DFT results

A H–H defect pair (H_{i}–H_{i}) in cuprite (Cu2O) (global-minimum configuration found for each charge state) was studied in hybrid DFT (HSE06) (remark: the supercell may bias an open shell's anisotropy; not checked against measurements), where its change in formation energy at a hydrostatic volume change of -1.5% (charge +1, Fermi level at the valence band top) equals 172 meV, its change in formation energy at a hydrostatic volume change of +1.5% (charge +1, Fermi level at the valence band top) equals -182 meV, its change in formation energy at -2% biaxial strain in the (001) plane in the most favourable orientation (charge +1, Fermi level at the valence band top) equals 70 meV, its change in formation energy at +2% biaxial strain in the (001) plane in the most favourable orientation (charge +1, Fermi level at the valence band top) equals 2 meV, its change in formation energy at -1% strain under uniaxial stress along [110] in the most favourable orientation (charge +1, Fermi level at the valence band top) equals 14 meV and its change in formation energy at +1% strain under uniaxial stress along [110] in the most favourable orientation (charge +1, Fermi level at the valence band top) equals -10 meV. the reaction Al(N(CH3)2)* + H* → Al* + HN(CH3)2* on Al/Sc-terminated Al3Sc(111) was studied in rev-vdW-DF2 (remark: this method puts whole depositions too far uphill), where its reaction energy (each species adsorbed separately) equals 0.07 eV.